| Compound | Theory | Interface energy [J/m2] |
|---|---|---|
| YNi/F-terminated diamond(001) | r²SCAN | -5.48 |
| VSn$_2$/ZnO(0001) | r²SCAN | -0.97 |
| InP$_3$/GaN(0001) | r²SCAN | 1.42 |
| VZn3 on AlGaN2(000-1) | r²SCAN | 0.79 |
| CrB$_2$/AlN(000$\bar{1}$) | r²SCAN | 1.59 |
| Os/H-terminated diamond(001) | r²SCAN | 3.85 |
| NbN/GaSb(001) | r²SCAN | 0.97 |
| VN on Ge(110) | r²SCAN | 1.63 |
| RhBi/InAlAs$_2$(001) | r²SCAN | 0.58 |
| Fe$_3$Si/ZnO(000$\bar{1}$) | r²SCAN | 1.08 |
| Ni$_2$In/4H-SiC(0001) | r²SCAN | 0.94 |
| ScCo$_2$/Ge(111) | r²SCAN | -0.20 |
| La on InAlAs2(001) | r²SCAN | -3.50 |
| LaS/Si(111) | r²SCAN | 0.86 |
| V$_3$Ir/AlGaN$_2$(10$\bar{1}$0) | r²SCAN | 2.22 |
| PtTe/GaN(000$\bar{1}$) | r²SCAN | 1.22 |